Computed values

With r2SCANh, we obtain for TcZr<sub>3</sub>Y<sub>11</sub>NaO<sub>24</sub> (P1) a density of 5.03 g/cc and a decomposition energy (negative if stable) of 101 meV atom⁻¹.

Calculations on (As4S4)(S8)4 (C222) with r2SCAN+rVV10 yield a net spin moment of 0.0 μB per atom.

With DFT (r2SCAN), we obtain for the (001) surface plane of Mn<sub>2</sub>ErSi<sub>2</sub> (I4/mmm) (remark: on the Er side of (001), nearest to Er and Si) an energy of dissociatively adsorbed CH<sub>4</sub> with adjacent fragments, using the r²SCAN functional of 0.07 eV.

With DFT (r2SCAN), we obtain for RhOs<sub>3</sub>La<sub>2</sub> (P6<sub>3</sub>/mmc) a net spin moment of 0.0 μB per atom.

With DFT (r2SCAN), we obtain for the (101) surface plane of BeMg<sub>15</sub>O<sub>16</sub> (P4<sub>2</sub>/nmc) (remark: perhaps lowered by a distortion) an E<sub>surf</sub> of 0.6 J/m2.

Calculations on IrSn<sub>7</sub>TiGa<sub>15</sub>O<sub>40</sub> (P1) with r2SCANh yield a density of 6.03 g/cc.

Calculations on V<sub>2</sub>Ta<sub>2</sub>Mg<sub>2</sub>O<sub>9</sub> (P-3c1) (ion: Cu, by: interstitial, directions: 1) with HSE06 (on a learned potential's structures, which DFT didn't relax again where its forces were small, with any size correction from that potential's own relaxations, and in HSE06's lattice) yield a lowest barrier to long-range interstitial Cu migration with the HSE06 hybrid functional of 1.45 eV.

Calculations on HfPb<sub>5</sub>Si<sub>4</sub>O<sub>15</sub> (P1) with DFT (r2SCAN) yield a shear modulus of elasticity of 22 GPa and an elastic modulus (E) of 56 GPa.

With DFT (r2SCAN), we obtain for half-Heusler NiTiSb an enthalpy of formation of -0.6 eV/atom.

Calculations on MgThSbN (P6<sub>3</sub>mc) with DFT (r2SCAN) yield a shear modulus of elasticity of 46 GPa and an elastic modulus (E) of 119 GPa.

With r2SCAN+rVV10, we obtain for Y<sub>10</sub>O<sub>21</sub> (P1) an atomic volume of 13 Å³/atom.

Calculations on the (131) surface plane of Pt<sub>3</sub>Ni<sub>2</sub>Mn (Cmmm) with DFT (r2SCAN) yield an E<sub>surf</sub> of 1.8 J/m2.

With r2SCANh, we obtain for BeMg<sub>15</sub>Si<sub>16</sub>As<sub>24</sub>P<sub>8</sub> (P1) a calculated bandgap energy of 2.0 eV.

Calculations on LiY7Cu16O32 (P1) with hybrid DFT (HSE06) yield an atomic volume of 11 Å³/atom.

With DFT (r2SCAN), we obtain for Sn<sub>2</sub>HfO<sub>6</sub> (Pmmm) a density of 7.70 g/cc, a decomposition energy (negative if stable) of 17 meV atom⁻¹ and an E<sub>coh</sub> of 5.82 eV/atom.

Calculations on NiHfAs (P-6m2) (NM calculation) with DFT (r2SCAN) yield an enthalpy of formation of -0.9 eV/atom.

With DFT (r2SCAN), we obtain for SiTe<sub>2</sub> (I-42d) a net spin moment of 0.0 μB per atom.

Calculations on Sn3Se4S (C2/m) with r2SCAN+rVV10 yield an enthalpy of formation of -0.4 eV/atom.

With r2SCAN+rVV10, we obtain for the (102) surface plane of ordered Mg<sub>0.5</sub>Zn<sub>0.5</sub>Te (I-42d) an ionization energy of 5.7 eV.

With r2SCAN+rVV10, we obtain for PdTe15S7O52(SO4) (P1) an enthalpy of formation of -1.2 eV/atom.

With DFT (r2SCAN), we obtain for the (112) surface of Lu5Pd2Cu (I4/mcm) an electron work function of 3.1 eV.

With DFT (r2SCAN), we obtain for HoMg2 (P63/mmc) a B<sub>0</sub> of 46 GPa.

Calculations on Al<sub>2</sub>Ga<sub>2</sub>Zn<sub>5</sub>Ni<sub>8</sub>Zr (Amm2) with DFT (r2SCAN) (remark: the magnetic order is undecided) yield a net spin moment of 0.1 μB per atom.

Calculations on HgSb<sub>2</sub> (P-3m1) with r2SCAN+rVV10 yield an atomic volume of 29 Å³/atom.